Within DFT (r2SCAN), the (311) surface of Ti2NbTc (space group Fm-3m) is found to have a workfunction of 3.53 eV.

Within DFT (r2SCAN), the tetragonal Ti2Si (112) surface (space group I4/mcm) is found to have a workfunction of 3.67 eV.

Within DFT (r2SCAN), the monoclinic SnGe (10-1) surface (space group P21/m) is found to have a workfunction of 4.74 eV.

Within DFT (r2SCAN), the orthorhombic SrSi6 (111) surface (space group Cmcm) is found to have a workfunction of 3.67 eV.

Within DFT (r2SCAN), the triclinic GaNi5Ti6 (-121) surface (space group P-1) is found to have a workfunction of 4.21 eV.

Within DFT (r2SCAN), the (31-2) surface of Co7Ge3 (space group C2/m) is found to have a workfunction of 4.66 eV.

the orthorhombic CuHfSi (112) surface (space group Pnma) was studied in DFT (r2SCAN), where its workfunction equals 4.32 eV.

the cubic ZnCo3 (100) surface (space group Fm-3m) was studied in DFT (r2SCAN), where its workfunction equals 4.17 eV.